First-principles data

Task: estimate the r2SCAN on HSE06 geometries result for a W dopant on a Hf site in ordered Hf$_{0.5}$Zr$_{0.5}$O$_{2}$ [Pc, monoclinic] (polar orthorhombic phase, Hf and Zr in alternate (001) planes, charge 0, spin 1, about C1 symmetry, nucleus: O with 1 W at 2.04 Å, 1 Hf at 2.13 Å and 1 Zr at 2.16 Å, 2.04 Å from the atom with the most spin) (remark: in a test radical the isotropic part was over 25% off the all-electron value).
Answer: isotropic ¹⁷O hyperfine coupling a -2.04 MHz and axial ¹⁷O hyperfine coupling b (A∥ = a + 2b) 2.04 MHz

Task: estimate the DD-PBE0 on HSE06 geometries result for Ni on Al's site in α-Al2O3 [R-3c] (charge -2, spin 1/2, about C1 symmetry, nucleus: O with 3 Al at 1.77 to 1.87 Å and 1 Ni at 2.00 Å, 2.0 Å from the atom with the most spin).
Answer: isotropic ¹⁷O hyperfine coupling a -6.07 MHz, axial ¹⁷O hyperfine coupling b (A∥ = a + 2b) -2.05 MHz, quadrupole coupling eQVzz/h of ¹⁷O 2.22 MHz and net spin on the atom (in its Voronoi cell) 0.003 electrons